Calculated properties

nickel thermal ALD on Ni(111), precursor Ni(CO)₄, second reactant HI, third reactant H₂ (doses: 10 Pa for 2 s then 100 Pa for 10 s then 100 Pa for 10 s, with 5 s purges) was studied in a mean-field microkinetic model on r2SCAN+rVV10//rev-vdW-DF2 (worse than guessing on published processes) (remark: this model missed its lab check; the model has no sink for the precursor's carbon, so any that stays limits growth; unlimited, CVD-like growth from an endless supply of gas), where its net Ni growth per cycle (400 °C) equals 160000 atoms/nm².